MgTiCu4In2 [P4/mmm], Pd substituting for Cu, 1 in 16 / r2SCAN+SOC / electronic DOS in a window of about ±0.4 eV centered on the Fermi energy 0.339 states/eV per atom
nickel monoaluminide [I4_1/amd] / PBEsol / electronic DOS in a window of about ±0.4 eV centered on the Fermi energy 0.277 states/eV per atom
Hf6RhSn2 [P-62m], neutral antisite Sn on the Hf sublattice (13-fold site), simulation box of 27 atoms / PBEsol / electronic DOS in a window of about ±0.4 eV centered on the Fermi energy 0.766 states/eV per atom
fluorite-type PtIn2, Pt-site Si, doped with 6.25% silicon / vdW-DF3-opt1 (remark: doubtful) / electronic DOS in a window of about ±0.4 eV centered on the Fermi energy 0.363 states/eV per atom
Y2Pt4NiGa3 [C222], Pt-site Al (site 2 of 3), substitution level 1/12 / r2SCAN / electronic DOS in a window of about ±0.4 eV centered on the Fermi energy 0.542 states/eV per atom
Rh3CoNi3Al7 [P1], neutral antisite Co on the Ni sublattice (next to 8 Al, 2 Co and 4 Rh), simulation box of 28 atoms / PBEsol / electronic DOS in a window of about ±0.4 eV centered on the Fermi energy 0.482 states/eV per atom
PdCoO2 delafossite, Co-site Mo, substitution level 1/7 / r2SCAN / electronic DOS in a window of about ±0.4 eV centered on the Fermi energy 0.323 states/eV per atom / spin polarisation near the Fermi level 26.94 % / total spin moment per cell 2.84 μB / largest on-site spin moment 1.806 μB
ScZrSi [P-62m], neutral antisite Zr on the Si sublattice (next to 6 Sc and 3 Zr), simulation box of 27 atoms / OFR2 / electronic DOS in a window of about ±0.4 eV centered on the Fermi energy 0.938 states/eV per atom
Fe16Pt15Sb [I4/mmm] / r2SCAN / electronic DOS in a window of about ±0.4 eV centered on the Fermi energy 0.565 states/eV per atom / spin polarisation near the Fermi level -54.60 % / largest on-site spin moment 3.244 μB
V2WMoS8 [P-6m2], neutral Mo-on-V antisite, 36-atom cell / r2SCAN+D3(BJ) / electronic DOS in a window of about ±0.4 eV centered on the Fermi energy 0.204 states/eV per atom / spin polarisation near the Fermi level -46.56 % / total spin moment per cell 4.426 μB / largest on-site spin moment 0.952 μB
Mn2Fe4MgZnN2 [I4/mmm] / HSEsol / electronic DOS in a window of about ±0.4 eV centered on the Fermi energy 0.239 states/eV per atom / spin polarisation near the Fermi level -54.51 % / largest on-site spin moment 3.443 μB
HfCrAl4 [Pmma] / BLYP / electronic DOS in a window of about ±0.4 eV centered on the Fermi energy 0.572 states/eV per atom / spin polarisation near the Fermi level -7.19 % / largest on-site spin moment 0.997 μB